Computed values

* H at an interstitial site in amorphous Ga-Zn oxide (Ga:Zn = 1:2 at. ratio): HSE (remark: a learned potential made the glass; not checked against measurements; the RPA puts such levels lower in energy) between-sample standard deviation of the +1/-1 thermodynamic transition level, with each charge state at its energetically most favorable site and the -1 state restricted to the hydride 0.22 eV, standard deviation over samples of the +1/-1 occupancy level, each charge at its most stable site 0.21 eV
* interstitial H in amorphous In-Zn oxide (In:Zn = 1:3): r²SCAN (remark: a learned potential made the glass; not checked against measurements; the RPA puts such levels lower in energy) between-sample standard deviation of the +1/-1 thermodynamic transition level, with each charge state at its energetically most favorable site and the -1 state restricted to the hydride 0.10 eV
* H at an interstitial site in amorphous In-Ga-Zn oxide (In:Ga:Zn = 2:1:1 at. ratio): HSE06 (relaxed in HSE06) (remark: a learned potential made the glass; not checked against measurements; the RPA puts such levels lower in energy) between-sample standard deviation of the +1/-1 thermodynamic transition level, with each charge state at its energetically most favorable site and the -1 state restricted to the hydride 0.10 eV
* H at an interstitial site in amorphous Ga-Zn oxide (Ga:Zn = 5:1 at. ratio): DD-PBE0 (remark: a learned potential made the glass; not checked against measurements) between-sample standard deviation of the +1/-1 thermodynamic transition level, with each charge state at its energetically most favorable site and the -1 state restricted to the hydride 0.16 eV, standard deviation over samples of the +1/-1 occupancy level, each charge at its most stable site 0.15 eV